* VPd6Cu5 (space group Cmmm), (010) surface, 11.7 Å film: r²SCAN work function 4.6 eV
* Ir2Pt (space group I4/mmm, No. 139), (100) surface, d_slab = 5.5 Å: MS-B86bl work function 5.1 eV
* Ca2Rh (space group Fm-3m, No. 225), (111) surface, d_slab = 15.7 Å: optB86b-vdW work function 2.8 eV
* BaPd2GaSb (space group P4/nmm, No. 129), (100) surface, d_slab = 9.3 Å: DFT-LDA work function 3.5 eV